{"formula": "gaseous CH3C(CH3)C(CH3)CH3", "case": "10 Pa in 100 Pa of N2", "xc": "unimolecular rate theory on CCSD(T)//PBE0-D3(BJ)", "remark": "the same calculation in ωB97M-V missed its lab check on main-group rates; faster routes may be missing", "log10 of the total one-step unimolecular decomposition rate in s⁻¹ (100 °C)": -24.6, "log10 of the total one-step unimolecular decomposition rate in s⁻¹ (200 °C)": -16.7, "log10 of the total one-step unimolecular decomposition rate in s⁻¹ (300 °C)": -11.5, "log10 of the total one-step unimolecular decomposition rate in s⁻¹ (400 °C)": -7.8, "temperature at which the total one-step unimolecular decomposition rate reaches 0.01 s⁻¹ [°C]": 645}
{"formula": "gaseous HiPr-amd", "case": "10 Pa in 100 Pa of N2, HiPr-amd: N,N'-diisopropylacetamidine", "xc": "unimolecular rate theory on r²SCAN-D4//PBE0-D3(BJ)", "remark": "the same calculation in ωB97M-V missed its lab check on main-group rates; faster routes may be missing", "log10 of the total one-step unimolecular decomposition rate in s⁻¹ (100 °C)": -15.0, "log10 of the total one-step unimolecular decomposition rate in s⁻¹ (200 °C)": -9.1, "log10 of the total one-step unimolecular decomposition rate in s⁻¹ (300 °C)": -4.8, "log10 of the total one-step unimolecular decomposition rate in s⁻¹ (400 °C)": -1.3, "temperature at which the total one-step unimolecular decomposition rate reaches 0.01 s⁻¹ [°C]": 375}
{"formula": "gaseous PtO2", "case": "10 Pa in 100 Pa of N2", "xc": "unimolecular rate theory on ωB97M(2)//PBE0-D3(BJ)", "remark": "the same calculation in ωB97M-V missed its lab check on main-group rates; far from the other functionals", "log10 of the total one-step unimolecular decomposition rate in s⁻¹ (100 °C)": -51.0, "log10 of the total one-step unimolecular decomposition rate in s⁻¹ (200 °C)": -38.0, "log10 of the total one-step unimolecular decomposition rate in s⁻¹ (300 °C)": -29.6, "log10 of the total one-step unimolecular decomposition rate in s⁻¹ (400 °C)": -23.7}
{"formula": "gaseous SiHCl3", "case": "10 Pa in 100 Pa of N2", "xc": "unimolecular rate theory on r²SCAN-D4//PBE0-D3(BJ)", "remark": "the same calculation in ωB97M-V missed its lab check on main-group rates", "log10 of the total one-step unimolecular decomposition rate in s⁻¹ (100 °C)": -23.5, "log10 of the total one-step unimolecular decomposition rate in s⁻¹ (200 °C)": -15.6, "log10 of the total one-step unimolecular decomposition rate in s⁻¹ (300 °C)": -10.5, "log10 of the total one-step unimolecular decomposition rate in s⁻¹ (400 °C)": -7.0, "temperature at which the total one-step unimolecular decomposition rate reaches 0.01 s⁻¹ [°C]": 640}